compound, symmetry, functional, result
Au4Al, No. 87, r²SCAN, CIELAB lightness L* 87; CIE 1976 a* coordinate 1; b* (CIELAB color) 11; chroma (C*_ab) 11
Tl4HfTe4, No. 148, r2SCAN+rVV10, closest Hf–Te contact distance 2.84 angstrom; closest Tl–Te contact distance 3.22 angstrom
NaAc2US6, No. 146, r2SCAN+rVV10, avg. Bader vol. (Na) 8.6 Å^3; avg. Bader vol. (Ac) 26.5 Å^3; avg. Bader vol. (U) 18.0 Å^3; avg. Bader vol. (S) 31.8 Å^3
Mn2Ni3Si, P63/mmc, r²SCAN, electronic density of states at the Fermi level N(E_F) 0.55 per eV per atom
ScPtP, No. 62, HSE06, computed band gap with SOC 0.00 eV
AsPSe4, No. 15, HSE06, computed lowest direct bandgap 1.75 eV; computed band gap with SOC 1.43 eV
Ba5RhI5, No. 12, r2SCAN+rVV10, V_zz(Rh) -30.8 ×10²¹ V/m²; EFG asymmetry parameter η at the Rh site 0.02
HoSnGe, Cmcm, r²SCAN, wavelength at the reflectance minimum 460 nm; reflectance R(λ_dip) 48 %
Rh2AsTe, No. 99, r2SCAN+rVV10, R at λ = 450 nm 53 %; R at λ = 550 nm 52 %; R at λ = 633 nm 45 %; R at λ = 650 nm 44 %
Ta3I7, No. 64, r2SCAN+rVV10 shifted to the HSE06 gap, refractive index n along [100] at λ = 589 nm 1.11; index of refraction along b at a wavelength of 589 nm 3.08; refractive index along the c axis at 589 nm 1.99
SrAg2Al10, Fmmm, r²SCAN, ⟨q_Bader⟩(Sr) 1.29 e; ⟨q_Bader⟩(Ag) -1.19 e; ⟨q_Bader⟩(Al) 0.11 e
BaYAl, No. 63, r2SCAN+rVV10, computed bandgap energy 0.0 eV